Calculated properties

1. bare RuAl(110), surface Ru atom (bonded to 6 Al and 4 Ru, and to Cl of the adsorbate; level with the adsorbate-free surface's top heavy atom; one of 3 alike) beside reacted WCl5 (split into Cl3W (on Al and Ru) and 2 × Cl (on Al and Ru)), coverage 1.00 per nm²: PBEsol ΔSCF on r2SCAN+rVV10 geometries (remark: its lab check passed, but had no case like this; other products may be lower) core-level Ru 3d5/2 binding-energy shift (relative to the substrate's own line) -0.02 eV